## Pt$_3$Cd$_7$ in No. 229
SevenNet-0 (machine-learned potential) results
remark: without LO-TO splitting
highest zone-center phonon frequency: 172 cm⁻¹

## CaSrSTe in No. 160
PET-MAD-S 1.6+D3(BJ) (machine-learned potential) results
remark: without LO-TO splitting
highest zone-center phonon frequency: 228 cm⁻¹

## Pt$_5$Mn in No. 123
DFT (PBEsol) results
remark: not the ground state; without LO-TO splitting
highest zone-center phonon frequency: 257 cm⁻¹

## LaAlWO$_6$ in No. 149
PET-OMat-S (machine-learned potential) results
remark: without LO-TO splitting
highest zone-center phonon frequency: 778 cm⁻¹

## Ta$_2$Sn$_2$S$_6$TeSe in No. 8
PET-OMAD-S (machine-learned potential) results
remark: without LO-TO splitting
highest zone-center phonon frequency: 332 cm⁻¹

## In$_2$GaAlSb$_4$ in No. 160
PET-OMAD-S+D3(BJ) (machine-learned potential) results
remark: without LO-TO splitting
highest zone-center phonon frequency: 319 cm⁻¹

## TaNb$_4$ in No. 87
MACE-MPA-0 (machine-learned potential) results
remark: without LO-TO splitting
highest zone-center phonon frequency: 187 cm⁻¹

## Sc$_2$MnRh$_3$ in No. 164
PET-OMat-S (machine-learned potential) results
remark: without LO-TO splitting
highest zone-center phonon frequency: 251 cm⁻¹